Compound & Symmetry & Method & Result \\
\hline
GaPdCaGe & R3m & PET-MAD-S 1.6 (machine-learned potential) & G$_{VRH}$ 24.93 GPa; VRH Young's modulus 66.81 GPa; C$_{11}$ 127.6 GPa; C$_{12}$ 85.70 GPa; C$_{13}$ 37.06 GPa; C$_{33}$ 85.57 GPa \\
Al$_2$In$_4$NP$_5$ & Pm & HSE06 hybrid DFT & theoretical band-gap energy 0.4 eV \\